Computed values

The (11-20) surface plane of rhombohedral LaAgSeTe (space group R-3m, #166) (slab thickness = 7.1 Å) was studied in HISS (remark: doubtful: it includes the strain energy of another functional's geometry), where its surface energy per unit area equals 0.47 J/m^2.
A neutral lanthanum monovacancy in tetragonal LaBiO2Te (space group I4mm, #107) (simulation box of 25 atoms) was studied in PBEsol (remark: doubtful: the cell, or its vacuum, may be too small for this result), where its theoretical largest gap near EF equals 0.405 eV and its theoretical gap between the highest occupied and lowest unoccupied levels equals 0.000 eV.